At the r²SCAN level, the (10-11) surface of Tl2Ir2O7 (P3121) shows a surface energy of 1.18 J/m².

At the r²SCAN level, the (10-14) facet of CaGa2Sb2 (No. 166) shows a surface energy of 0.42 J/m².